DFT results

Calculations on CaMg5Rh2 (Immm) with DFT-r2SCAN yield an interband ε2 (0.5 eV) of 87, an interband ε2 (0.75 eV) of 44, an interband ε2 (1 eV) of 30, an interband ε2 (1.25 eV) of 26, an interband ε2 (1.5 eV) of 21 and an interband ε2 (2 eV) of 11.
With DFT-HSE06, we obtain for Fe2RuI8 (C2/m) a calculated least direct gap of 1.44 eV.
With r2SCAN+U, we obtain for Ba6UO8 (Fm-3m) a magnetisation of 0.070 T and a spin polarisation at Fermi level of 39 %.
With r2SCAN+rVV10 shifted to the HSE06 gap, we obtain for CsCuInCl6 (C2) an onset of direct absorption at 1 per μm of 3.18 eV, a calculated onset above band gap of 0.25 eV, an onset of direct absorption at 10 per μm of 4.08 eV, a direct absorption at 589 nm of 0.00 per μm and an efficiency of an ideal solar cell 0.5 μm thick by direct absorption of 1.0 %.
With r2SCAN+rVV10, we obtain for C16H10CuF6N2O2 (P-1) a field gradient Vzz (Cu) of -6.71 ×10²¹ V/m², a field gradient's asymmetry (Cu) of 0.46, a quadrupole coupling size (Cu) of 35.7 MHz and a highest NQR line (Cu) of 18.5 MHz.
Calculations on Ni₃O₄ (No. 12) with r2SCAN+U yield a mean Bader basin volume (Ni) of 7.9 Å³ and a mean Bader basin volume (O) of 11.3 Å³.
With DFT-r2SCAN, we obtain for V15Ru (Pm-3m) an interband ε2 (3 eV) of 25 and an interband ε2 (5 eV) of 9.1.
With DFT-r2SCAN, we obtain for Ga₂InLa₈ (No. 12) a reflectance (450 nm) of 66 %, a reflectance (550 nm) of 66 %, a reflectance (633 nm) of 64 % and a reflectance (650 nm) of 63 %.